Relaxed structures from a DFT study of the aqueous cleavage of the Si-N bond of SiF2-NH in the ring SiF2NH(SiH2NH)3 (a cluster model of silicon nitride) by H3PO4; 3 further explicit waters

They can include metastable forms and fragments. Learned potentials proposed many of the starting structures.

The reactants' complex (2 F, 19 H, 4 N, 7 O, 1 P and 4 Si atoms, singlet), relaxed in B3LYP-D4 in a continuum of water:
37
pbc="F F F"
F -1.66 -0.153 -3.962
Si -0.498 0.154 -2.889
F 0.845 0.169 -3.772
N -0.473 -1.107 -1.776
Si -1.709 -2.136 -1.142
N -2.162 -1.583 0.462
Si -2.894 -0.013 0.77
N -1.777 1.222 0.346
Si -1.776 2.289 -0.997
N -0.663 1.719 -2.237
O 0.118 -1.56 2.024
P 1.409 -0.908 1.402
O 2.525 -1.179 2.462
O 1.116 0.631 1.364
O 1.786 -1.474 0.076
O 1.907 1.93 -0.671
O 2.245 -0.154 4.824
O 3.414 -0.115 -1.646
H 0.403 -1.161 -1.228
H -2.848 -2.076 -2.086
H -1.225 -3.523 -0.982
H -2.606 -2.329 1.011
H -3.234 -0.01 2.211
H -4.109 0.207 -0.05
H -0.88 1.161 0.841
H -3.166 2.355 -1.503
H -1.293 3.642 -0.645
H -0.406 2.463 -2.896
H -0.705 -1.558 1.435
H 2.395 -0.768 3.384
H 1.119 1.945 -1.253
H 2.533 1.296 -1.107
H 1.465 1.161 0.542
H 2.1 0.805 4.776
H 1.455 -0.502 5.269
H 4.333 -0.145 -1.342
H 2.915 -0.694 -1.02

The products' complex (2 F, 19 H, 4 N, 7 O, 1 P and 4 Si atoms, singlet), relaxed in B3LYP-D4 in a continuum of water:
37
pbc="F F F"
F -3.423 0.047 -1.389
Si -1.875 -0.269 -1.815
F -2.344 -0.42 -3.423
N -1.44 0.03 0.076
Si -1.481 1.697 0.778
N -0.159 2.616 0.21
Si 1.255 3.232 0.983
N 2.677 2.495 0.3
Si 2.956 0.825 0.146
N 2.044 0.118 -1.295
O 0.657 -2.023 -0.305
P -0.338 -2.856 -1.095
O -1.198 -3.755 -0.1
O -1.424 -1.86 -1.717
O 0.198 -3.734 -2.172
O -0.756 0.913 -2.157
O 0.474 -1.79 2.411
O -2.146 -2.298 1.918
H -0.509 -0.386 0.227
H -1.381 1.557 2.243
H -2.789 2.242 0.366
H -0.169 2.735 -0.808
H 1.107 2.899 2.418
H 1.428 4.688 0.787
H 3.347 3.127 -0.145
H 4.366 0.501 -0.124
H 2.365 0.098 1.28
H 1.237 0.693 -1.597
H -1.608 -3.252 0.665
H -2.632 -2.757 2.619
H -2.062 -0.58 0.629
H -0.68 1.134 -3.098
H 1.608 -0.809 -1.026
H -1.256 -2.078 2.295
H 0.63 -1.888 1.438
H 0.689 -0.864 2.602
H 2.63 -0.03 -2.126

An intermediate (2 F, 19 H, 4 N, 7 O, 1 P and 4 Si atoms, singlet), relaxed in B3LYP-D4 in a continuum of water:
37
pbc="F F F"
F -2.731 -0.962 -1.726
Si -1.174 -1.295 -1.304
F -1.018 -2.224 -2.716
N -0.672 -2.586 -0.305
Si -0.471 -2.652 1.418
N 0.859 -1.691 1.961
Si 2.322 -1.45 1.088
N 2.256 -0.279 -0.2
Si 1.822 -0.47 -1.827
N 0.032 -0.103 -2.063
O -0.796 1.28 2.035
P -1.343 1.224 0.576
O -2.839 1.649 0.804
O -0.61 2.094 -0.401
O -1.33 -0.253 0.115
O 1.691 1.764 2.421
O -4.364 1.268 -1.271
O 1.823 3.19 0.128
H -0.501 -3.465 -0.792
H -1.665 -2.234 2.185
H -0.218 -4.093 1.678
H 0.634 -0.982 2.661
H 2.655 -2.739 0.439
H 3.38 -1.011 2.021
H 2.375 0.691 0.102
H 1.991 -1.862 -2.271
H 2.479 0.515 -2.707
H -0.148 -0.053 -3.075
H 0.207 1.451 2.176
H -3.444 1.55 -0.004
H -0.136 0.856 -1.685
H 1.899 2.345 1.644
H 1.807 2.323 3.205
H -4.275 1.96 -1.945
H -3.906 0.49 -1.642
H 2.453 2.948 -0.569
H 0.956 2.805 -0.152

An intermediate (2 F, 19 H, 4 N, 7 O, 1 P and 4 Si atoms, singlet), relaxed in B3LYP-D4 in a continuum of water:
37
pbc="F F F"
F 2.579 -2.706 -0.65
Si 1.872 -1.26 -0.112
F 3.352 -0.564 -0.032
N 1.121 -1.099 -1.809
Si -0.497 -1.943 -2.082
N -1.729 -1.183 -1.202
Si -2.343 -1.52 0.391
N -1.501 -0.785 1.701
Si -0.009 -1.357 2.363
N 1.049 -2.038 1.167
O 2.306 2.492 0.317
P 1.01 1.73 -0.136
O 0.842 1.817 -1.619
O -0.141 2.4 0.689
O 1.108 0.267 0.356
O -1.683 1.528 -2.619
O -2.564 1.99 -0.092
O 2.975 1.926 2.779
H 1.787 -1.476 -2.498
H -0.685 -1.827 -3.54
H -0.277 -3.325 -1.629
H -2.046 -0.302 -1.62
H -3.753 -1.077 0.411
H -2.22 -2.985 0.575
H -1.685 0.21 1.838
H 0.591 -0.242 3.132
H -0.256 -2.492 3.291
H 1.241 -3.033 1.27
H 2.581 2.313 1.275
H 1.007 -0.093 -2.044
H -1.105 2.216 0.4
H -1.871 2.156 -3.333
H -0.743 1.686 -2.357
H -3.099 2.791 0.013
H -2.409 1.896 -1.067
H 2.83 2.661 3.397
H 2.367 1.228 3.077

An intermediate (2 F, 19 H, 4 N, 7 O, 1 P and 4 Si atoms, singlet), relaxed in B3LYP-D4 in a continuum of water:
37
pbc="F F F"
F -0.397 -0.549 -3.092
Si 0.268 -1.24 -1.743
F 0.947 -2.456 -2.711
N -0.705 -2.372 -0.867
Si -1.845 -2.161 0.374
N -1.03 -1.723 1.974
Si 0.805 -1.761 2.159
N 1.453 -0.28 1.645
Si 2.262 0.227 0.192
N 1.83 -0.684 -1.215
O -0.36 2.45 -1.772
P -1.274 1.417 -1.024
O -1.847 2.046 0.199
O -2.486 1.071 -2.001
O -0.493 0.122 -0.755
O 1.743 1.652 -3.077
O -1.912 0.809 2.618
O 0.033 3.586 1.638
H -0.517 -3.347 -1.104
H -2.837 -1.096 0.175
H -2.48 -3.461 0.665
H -1.432 -2.331 2.704
H 0.963 -1.975 3.61
H 1.296 -2.89 1.355
H 1.262 0.5 2.28
H 1.971 1.673 0.067
H 3.732 0.054 0.308
H 2.006 0.851 -2.573
H 2.593 -1.271 -1.555
H -1.904 1.272 1.744
H -2.211 0.564 -2.788
H 0.446 2.134 -2.304
H 2.473 2.281 -2.956
H -1.261 1.285 3.156
H -1.347 -0.745 2.253
H -0.629 3.077 1.123
H 0.885 3.27 1.301

A reactant or product on its own (2 F, 13 H, 4 N, 4 O, 1 P and 4 Si atoms, singlet), relaxed in B3LYP-D4 in a continuum of water:
28
pbc="F F F"
N 0.795 2.493 -1.216
Si 1.586 1.209 -2.275
N 1.598 -0.288 -1.478
Si 0.585 -1.692 -1.691
N -0.502 -2.001 -0.394
Si -0.212 -2.775 1.108
N -0.011 -1.554 2.346
Si 0.267 0.096 2.227
F 1.767 0.471 1.8
F 0.114 0.744 3.685
O -0.654 0.919 1.191
P -2.087 1.092 0.461
O -1.813 1.871 -0.788
O -2.761 -0.235 0.378
O -2.872 2.083 1.45
H 1.24 2.569 -0.292
H 0.847 3.43 -1.64
H 2.934 1.758 -2.51
H 0.731 1.175 -3.472
H 2.322 -0.391 -0.761
H -0.184 -1.438 -2.928
H 1.472 -2.87 -1.808
H -1.373 -1.451 -0.395
H -1.336 -3.639 1.535
H 1.015 -3.594 0.965
H -0.001 -1.913 3.306
H -0.233 2.284 -1.043
H -3.237 1.647 2.239
